When a surface Al atom (bonded to 6 Al, and to C of the adsorbate; 0.6 Å above the adsorbate-free surface's top heavy atom) beside reacted GaEt3 (split into C4H10Ga (on Al) and C2H5 (on Al)) on bare Al(111) (coverage 0.91 per nm²) is calculated with r2SCAN on r2SCAN+rVV10 geometries (remark: other products may be lower), the Bader charge of Al (ground state) is 0.98 e and the Bader charge of Al (with the core hole, counting its charge) is -0.31 e.

When the decomposition of surface-bound MoO<sub>2</sub>Br<sub>2</sub> to surface-bound MoO<sub>2</sub>Br and Br on Mo(321) with 10.8 coadsorbed O atoms per nm² (surface cell area 1.11 nm²) is calculated with harmonic transition-state theory on rev-vdW-DF2 (remark: this method missed its lab check on clean surfaces' barriers; the layer rearranges into a higher form than its reference, and a lower one may exist; may be too fast, as any rise to the separated fragments isn't counted), the log10 of the forward rate constant in s⁻¹ (200 °C) is 6.9, the log10 of the forward rate constant in s⁻¹ (300 °C) is 7.9, the log10 of the forward rate constant in s⁻¹ (400 °C) is 8.6 and the log10 of the reaction probability per collision from the gas (300 °C, if the layer doesn't block it) is 0.0.

We ran r²SCAN on Bi diffusion in bulk fcc Ir (remark: this method missed its lab check) and found that its energy of the substitutional Bi above the most stable state of Bi there is 0.00 eV and its energy of the pair of substitutional Bi and a vacancy on Ir sites above the most stable state of Bi there is 0.76 eV.

When a Zn atom (bonded to 4 O; 3.48 Å from the defect) at an O vacancy holding one H (charge -1; as H on metal; the missing O was bonded to 2 In and 2 Zn; nearest metals Zn at 1.9 Å, In at 2.1 Å, Zn at 2.7 Å, In at 3.0 Å and Ga at 3.2 Å) in amorphous In-Ga-Zn oxide (In:Ga:Zn = 1:1:2) is calculated with r²SCAN (remark: not checked against measurements; a learned potential made the glass; metals trap two of the electrons, and in HSE06 such forms are almost never as stable as charge +1; without the cell's charged background, about 0.2 eV higher per unit of positive charge; with the core hole its sign may differ), the initial-state Zn 1s binding-energy shift (relative to its element's mean in the defect-free film) is -0.07 eV and the initial-state Zn 1s binding-energy shift (relative to the same atom without the defect) is 0.00 eV.